Calculated properties

Calculations on LiInGeO4 (Pnma) with r2SCAN shifted to the HSE06 gap yield a long-wavelength refractive index of 1.81, an ion-clamped dielectric constant of 3.26, an index of refraction at 589 nm of 1.83, an optical anisotropy Δn in the long-wavelength limit of 0.039, a birefringence at 589 nm of 0.039 and an Abbe number V_d of 40.
Calculations on K2MoBr6 (I4/m) with r2SCAN+U+rVV10 shifted to the HSE06 gap yield a long-wavelength refractive index of 2.18, an ion-clamped dielectric constant of 4.73, an index of refraction at 589 nm of 1.54, an optical anisotropy Δn in the long-wavelength limit of 0.326, a birefringence at 589 nm of 0.699 and a direct absorption edge (α = 1 μm⁻¹) of 1.53 eV.